Calculated properties

DFT (r2SCAN) gives Nb-site vanadium in NbSi in P2_13 (sublattice concentration 1/16) a substitution energy E_sub of 0.31 eV.
hybrid DFT (HSE06) gives Mo substituting for Pt in PtS in P42/mmc (5% Mo) (remark: doubtful: the cells may differ in a second way, such as a distortion that only some of them made, so their differences needn't come from the stated change) a calculated widest gap in the density of states around EF of 0.531 eV, a calculated occupied-unoccupied gap of 0.531 eV, a total magnetization of the cell of 0.000 μ_B and a largest atomic spin magnetic moment of 0.005 μ_B. Measurements on undoped PtS (P42/mmc) find an optical gap of 0.8 eV (298 K).
DFT (r2SCAN) predicts that a neutral Br vacancy (VBr) in Cs2N3Br in P4/mbm (supercell size: 24 atoms) has an average outward movement of the atoms coordinating the defect site of 0.008 angstrom and a maximum host-atom displacement of 0.018 angstrom.
r2SCAN+rVV10 predicts that the Co3Pt2Al(110) surface in P4/mmm (thickness t = 7.6 Å) has a work function Φ of 4.83 eV.